Simulation summary

| Formula | Case | Method | Remark | ¹⁷O quadrupole coupling C_Q (eQV_zz/h) [MHz] | EFG asymmetry parameter η |
|---|---|---|---|---|---|
| a-InGaZnO4 model prepared by cooling at 270 K/ps | O atom (bonded to 1 Ga and 2 Zn; 2.73 Å from the defect) at an O vacancy (charge +2; the missing O was bonded to 2 Ga and 1 Zn; nearest metals Ga at 2.1 Å, Ga at 2.7 Å, Zn at 2.7 Å, Ga at 3.4 Å and Zn at 3.9 Å) | DFT-r2SCAN | such values missed their lab check; a learned potential made the glass | 3.42 | 0.55 |